DD-r²SCAN predicts that interstitial W in monoclinic HfO2 (P21/c) (net spin 1 μB at charge +3 and 0 μB at charge +2) (remark: the host also self-traps holes; such barriers missed their lab check, and real ones can be far lower) has a Marcus activation energy for hole capture by the defect in charge state +2 of 2.21 eV. HISS predicts that a V_Si-Zr_Si pair in alpha-quartz silica (N↑ − N↓ equivalent to 0 μB at q = 0 and 1 μB at q = -1) (remark: a lower electronic state was found; the carrier changes its orbital on the way; one vibration describes it poorly; such barriers missed their lab check, and real ones can be far lower) has a non-radiative electron-capture barrier by Marcus theory, starting from charge state 0 of 0.13 eV, a classical hole trapping barrier from configuration-coordinate potential energy curves, defect charge -1 before capture of 0.00 eV and a Marcus activation energy for hole capture by the defect in charge state -1 of 0.10 eV. HISS predicts that the Cr_La defect in hexagonal lanthanum oxide (P-3m1, No. 164) (N↑ − N↓ equivalent to 3 μB at q = 0 and 4 μB at q = -1) (remark: one vibration describes it poorly; such barriers missed their lab check, and real ones can be far lower) has a non-radiative electron-capture barrier by Marcus theory, starting from charge state 0 of 0.04 eV. DFT (r2SCAN) predicts that a V_Ga-N_O pair in monoclinic gallium oxide (mean bond lengths 1.84 Å to the 4 O neighbours of the Ga site and 1.87 Å to the 3 Ga neighbours of the O site, net magnetization 0 μB at charge +2 and 1 μB at charge +1) (remark: one charge is never the lowest (negative U); the same atoms are lower as another defect; it has rearranged away from the named sites; the host also self-traps holes; from an extrapolated curve; such barriers missed their lab check, and real ones can be far lower) has a Marcus activation energy for hole capture by the defect in charge state +1 of 0.01 eV. DD-r²SCAN predicts that a C_i-Al_Si pair in silicon (total magnetic moment 0 μB for q = +1 and 1 μB for q = 0, metastable configuration at q = 0) (remark: it has rearranged away from the named sites; the same atoms are lower as another defect; such barriers missed their lab check, and real ones can be far lower) has a non-radiative electron-capture barrier by Marcus theory, starting from charge state +1 of 1.92 eV and a Marcus activation energy for hole capture by the defect in charge state 0 of 1.02 eV. DD-r²SCAN predicts that a V_C-B_C pair in 4H-silicon carbide (both defects at cubic (k) sites of the C sublattice, net magnetic moment 0 μB when the charge is +1 and 1 μB when it is 0) (remark: such barriers missed their lab check, and real ones can be far lower) has a non-radiative electron-capture barrier by Marcus theory, starting from charge state +1 of 0.29 eV, a classical hole trapping barrier from configuration-coordinate potential energy curves, defect charge 0 before capture of 1.07 eV and a Marcus activation energy for hole capture by the defect in charge state 0 of 0.83 eV. hybrid DFT (HSE06) gives a V_O-F_O pair in α-alumina (R-3c, No. 167) (N↑ − N↓ equivalent to 0 μB at q = -1 and 1 μB at q = -2) (remark: the same atoms are lower as another defect; from an extrapolated curve; such barriers missed their lab check, and real ones can be far lower) a non-radiative electron-capture barrier by Marcus theory, starting from charge state -1 of 0.25 eV. hybrid DFT (HSE06) predicts that vanadium (V, which isn't a vacancy) on Ti's site in anatase TiO2 (I41/amd) (net spin 1 μB at charge +2 and 0 μB at charge +1) (remark: the same atoms are lower as another defect; from an extrapolated curve; such barriers missed their lab check, and real ones can be far lower) has a non-radiative electron-capture barrier by Marcus theory, starting from charge state +2 of 0.53 eV.